First-principles data

VCrW6 (space group Pmmn, orthorhombic), (2,2) superlattice; DFT-r2SCAN; D(E) averaged from about 0.4 eV below to about 0.4 eV above EF 0.465 states/eV per atom
Pt2Pd2Fe3Co3 (space group Pmn2_1, orthorhombic), (2,2) superlattice; DFT-HSE06; D(E) averaged from about 0.4 eV below to about 0.4 eV above EF 0.366 states/eV per atom; electron spin polarization in an energy window around EF -34.64 %; maximum spin magnetic moment on a single atom 3.438 Bohr magnetons
Ti2Mn (space group I4/mmm, tetragonal); AM05; D(E) averaged from about 0.4 eV below to about 0.4 eV above EF 1.387 states/eV per atom
Ni6MnBi (space group R-3m, rhombohedral), (2,2) superlattice; DFT-HSE06; D(E) averaged from about 0.4 eV below to about 0.4 eV above EF 0.167 states/eV per atom; electron spin polarization in an energy window around EF 26.14 %; maximum spin magnetic moment on a single atom 3.962 Bohr magnetons
YbNiPtAs2 (space group P4/mmm, tetragonal), (2,2) superlattice; HSEsol; D(E) averaged from about 0.4 eV below to about 0.4 eV above EF 0.384 states/eV per atom
ordered Ta0.5Nb1.5CoNi (space group I4mm, tetragonal), (1,1) superlattice; DFT-PBEsol; D(E) averaged from about 0.4 eV below to about 0.4 eV above EF 0.888 states/eV per atom
Ti4CoCuAl4 (space group P4mm), 2 + 2 superlattice; DFT-PBEsol; D(E) averaged from about 0.4 eV below to about 0.4 eV above EF 0.768 states/eV per atom
Sc2RuLi (space group Fm-3m); optB86b-vdW; D(E) averaged from about 0.4 eV below to about 0.4 eV above EF 0.650 states/eV per atom
CoNiSi2 (space group Pmn2_1, orthorhombic), (2,2) superlattice; LAK; D(E) averaged from about 0.4 eV below to about 0.4 eV above EF 0.377 states/eV per atom
ReWTe4 (space group P-6m2, hexagonal), (1,1) superlattice; rev-vdW-DF2; D(E) averaged from about 0.4 eV below to about 0.4 eV above EF 0.559 states/eV per atom; electron spin polarization in an energy window around EF 6.91 %; maximum spin magnetic moment on a single atom 0.384 Bohr magnetons
Sr2MgZnN (space group P4/mmm, tetragonal); revTPSS; D(E) averaged from about 0.4 eV below to about 0.4 eV above EF 0.681 states/eV per atom
MoWBC2 (space group Pmm2, orthorhombic), (2,2) superlattice; DFT-PBEsol; D(E) averaged from about 0.4 eV below to about 0.4 eV above EF 0.437 states/eV per atom